Computed values

* wurtzite gallium nitride, tungsten at the gallium position (WGa), charge +2, spin 1/2, about Cs symmetry, nucleus: Ga with 4 N at 1.93 to 2.03 Å, 3.28 Å from the atom with the most spin: HSE (remark: the isotropic part lacks core polarization) A_iso(⁶⁹Ga) 101 MHz, dipolar hyperfine coupling T(⁶⁹Ga) (A∥ = A_iso + 2T) 6.99 MHz
* ZB gallium arsenide, palladium at the gallium position (PdGa), charge 0, spin 3/2, about Td symmetry, nucleus: Ga with 4 As at 2.45 to 2.46 Å, 3.99 Å from the atom with the most spin, mean of 12 alike: HSE (remark: the ground state is unsure; the isotropic part lacks core polarization) A_iso(⁶⁹Ga) 7.27 MHz, dipolar hyperfine coupling T(⁶⁹Ga) (A∥ = A_iso + 2T) 2.00 MHz
* β-Ga2O3 in C2/m, Li on Ga's site next to N on O's site, charge 0, spin 1/2, on the O site with 3 Ga at a mean 1.91 Å and the Ga site with 6 O at a mean 2.00 Å, about C1 symmetry, nucleus: Ga with 3 O at 1.80 to 1.85 Å and 1 N at 1.94 Å, 1.94 Å from the atom with the most spin: DD-PBE0 on HSE06 geometries (remark: the isotropic part lacks core polarization) A_iso(⁶⁹Ga) -99.5 MHz, dipolar hyperfine coupling T(⁶⁹Ga) (A∥ = A_iso + 2T) 3.49 MHz
* zinc-blende gallium phosphide, silicon at the phosphorus position (SiP), charge 0, spin 1/2, about Cs symmetry, nucleus: Ga with 3 P at 2.35 to 2.39 Å and 1 Si at 2.37 Å, 2.37 Å from the atom with the most spin, mean of 2 alike: PBEsol on HSE06 geometries (remark: probably depends on the cell's size; sensitive to the k-mesh; the isotropic part lacks core polarization) A_iso(⁶⁹Ga) -5.17 MHz, dipolar hyperfine coupling T(⁶⁹Ga) (A∥ = A_iso + 2T) 4.27 MHz
* 2H-aluminum nitride, interstitial nitrogen complexed with gallium at the aluminum position (N(i)–Ga(Al)), charge +2, spin 1/2, about C1 symmetry, nucleus: Ga with 3 N at 1.86 to 1.87 Å, part of the defect, 2.44 Å from the atom with the most spin: DD-PBE0 on HSE06 geometries (remark: the isotropic part lacks core polarization) A_iso(⁶⁹Ga) 1.19 MHz, dipolar hyperfine coupling T(⁶⁹Ga) (A∥ = A_iso + 2T) 0.25 MHz
* HfZrO4 in Pc, Ga on Hf's site next to W on Hf's site, polar orthorhombic phase, Hf and Zr in alternate (001) planes, charge -1, spin 1, about C1 symmetry, nucleus: Ga with 5 O at 1.94 to 2.09 Å, part of the defect, 3.65 Å from the atom with the most spin: HSE (remark: the isotropic part lacks core polarization) A_iso(⁶⁹Ga) 32.6 MHz, dipolar hyperfine coupling T(⁶⁹Ga) (A∥ = A_iso + 2T) 1.01 MHz
* silicon-I, substitutional platinum dopant complexed with a substitutional gallium dopant (PtSi–GaSi), charge 0, spin 1/2, about Cs symmetry, nucleus: Ga with 3 Si at 2.39 to 2.41 Å and 1 Pt at 2.50 Å, part of the defect, 2.5 Å from the atom with the most spin: r2SCAN on HSE06 geometries (remark: the isotropic part lacks core polarization; in a test radical the isotropic part was over 25% off the all-electron value) A_iso(⁶⁹Ga) -37.3 MHz, dipolar hyperfine coupling T(⁶⁹Ga) (A∥ = A_iso + 2T) 3.30 MHz
* θ-alumina, aluminum vacancy defect complexed with gallium at the aluminum position (VAl–GaAl), charge -2, spin 1/2, on the Al site with 4 O at a mean 1.77 Å and the Al site with 4 O at a mean 1.77 Å, about C1 symmetry, nucleus: Ga with 4 O at 1.82 to 1.88 Å, part of the defect, 6.04 Å from the atom with the most spin: DD-PBE0 on HSE06 geometries (remark: the isotropic part lacks core polarization) A_iso(⁶⁹Ga) -0.06 MHz, dipolar hyperfine coupling T(⁶⁹Ga) (A∥ = A_iso + 2T) 0.07 MHz